First-principles data

* gallium nitride GaN, beryllium–iron defect pair (Be_i–Fe_Ga), charge +2, spin 5/2, about Cs symmetry, nucleus: Ga with 4 N at 1.93 to 1.95 Å, 3.2 Å from the atom with the most spin: DD-PBE0 on HSE06 geometries (remark: the isotropic part lacks core polarization) Fermi contact term for ⁶⁹Ga 7.29 MHz, b(⁶⁹Ga) (axial hf term, A∥ = a + 2b) 1.31 MHz
* beta-Ga2O3 [C2/m], rhodium substituting for gallium, charge +2, spin 1, on the Ga site with 6 O at a mean 2.00 Å, about Cs symmetry, nucleus: Ga with 4 O at 1.81 to 1.91 Å, 3.41 Å from the atom with the most spin, mean of 2 alike: DD-PBE0 on HSE06 geometries (remark: the isotropic part lacks core polarization) Fermi contact term for ⁶⁹Ga -14.7 MHz, b(⁶⁹Ga) (axial hf term, A∥ = a + 2b) 0.82 MHz
* gallium arsenide GaAs, silicon–gallium defect pair (Si_As–Ga_As), charge +1, spin 1, about Cs symmetry, nucleus: Ga with 3 As at 2.42 to 2.45 Å and 1 Ga at 2.55 Å, 2.55 Å from the atom with the most spin, mean of 2 alike: DD-PBE0 on HSE06 geometries (remark: the ground state is unsure; the isotropic part lacks core polarization) Fermi contact term for ⁶⁹Ga 51.7 MHz, b(⁶⁹Ga) (axial hf term, A∥ = a + 2b) 25.8 MHz